Simulation summary

We ran r²SCAN on Ru-Al divacancy in Ru2Al3 (I4/mmm) (remark: this method missed its lab check on diffusion in compounds; uses lower magnetic states in which it wasn't relaxed) and found that its effective formation energy at 300 °C and exact stoichiometry is 3.63 eV.